Crystal; Symmetry; System; Functional; Result
scandium carbide (ScC2); C2/c, No. 15; -; r²SCAN; volume per atom 12 Å3/atom
indium niobium oxide (In3NbO7); C2221, No. 20; -; HSE; CBM effective mass 0.29 m₀
Li6PO5Br; F-43m, No. 216; +0.5% equibiaxial strain in (001); GGA-PBEsol; "energy difference ΔE with respect to the unstrained lattice 0.074 meV/atom; direction-averaged in-plane stress σ_ip (positive for tension) 0.555 GPa"
ordered Mg0.5Cd0.5Cl; R-3m, No. 166; -; vdW-DF-C09; volume per atom 25 Å3/atom
intermetallic MoNiAg2Al6; Amm2, No. 38; -3% strain along [100], no Poisson relaxation; GGA-PBEsol; calculated band gap E_g 0.0 eV
SbN3; R3, No. 146; -; r²SCAN; "absorption edge at α = 10 μm⁻¹ 2.011 eV; optical reflectance for 589 nm light 39.76 %; n at 589 nm 4.267; extinction coefficient κ (λ = 589 nm) 0.769; n at 193 nm 1.584; extinction coefficient κ (λ = 193 nm) 1.281"
gold mercury indium sulfide (AuHg2InS4); Cm, No. 8; -; GGA-PBEsol; calculated band gap E_g 0.0 eV
AgSn2Se3; Immm; -2% biaxial strain in the (001) plane; r²SCAN; "maximum distance from Sn to its first-shell neighbors 2.918 Å; strain component in the direction normal to (001) 2.248 %"
TePCl; P3m1, No. 156; -; DFT-LDA; volume per atom 23 Å3/atom
Sr2Pd2Ag; C2/c; -; HSE; volume per atom 25 Å3/atom
BaSrZr2O6; Pmma; Pmma order with 67% unlike pairs; GGA-PBEsol; volume per atom 14 Å3/atom
strontium copper zinc germanide (SrCuZnGe2); I-4m2, No. 119; -; GGA-PBEsol; ΔE_f -0.4 eV per atom